Calculated properties

| formula | symmetry | theory | remark | CBM effective mass [m₀] |
|---|---|---|---|---|
| CaHgC$_{4}$N$_{4}$S$_{4}$ | I$\bar{4}$ | hybrid DFT (HSE06) | - | 1.51 |
| Cs$_{2}$AlH$_{5}$ | P4/mmm | mTASK | - | 0.81 |
| Na2Mg2PSb | P4mm | BLYP | - | 0.17 |
| RbRhS$_{2}$ | R3m | vdW-DF2 | - | 0.48 |
| In5Al3P8 | Cm | DFT (r2SCAN) | doubtful | 0.14 |
| KMgCuS$_{2}$ | P2/c | MS-B86bl | - | 0.93 |
| MgB$_{2}$GeO$_{6}$ | R$\bar{3}$ | DFT-PBEsol | - | 1.05 |
| CsRbCa$_{2}$As$_{2}$ | P4mm | MS0 | - | 0.26 |